{"compound": "Cu6Hg3As4S12", "space_group": "R3", "system": "neutral Hg-on-As antisite (site 2 of 2), 25-atom cell, from the pure elements", "method": "r²SCAN", "remark": "doubtful: it includes the strain energy of another functional's geometry", "formation energy [eV]": 1.09}
{"compound": "Mo1 S3 Ta1 Te1", "space_group": "P3m1", "system": "neutral vacancy on the Te sublattice (V(Te)), 24-atom supercell, referenced to the pure elements", "method": "MACE-MPA-0 (machine-learned potential)", "remark": "doubtful: it includes the strain energy of another functional's geometry", "formation energy [eV]": 1.38}
{"compound": "spinel ZnCr2Se4", "system": "neutral vacancy on the Se sublattice (V(Se)), 28-atom supercell, referenced to the pure elements", "method": "r²SCAN", "formation energy [eV]": 3.15}
{"compound": "Si5C4Ge", "space_group": "Cm", "system": "neutral Si vacancy (site 5 of 5), 30-atom cell, from the pure elements", "method": "DFT-LDA", "remark": "doubtful: it includes the strain energy of another functional's geometry", "formation energy [eV]": 0.51}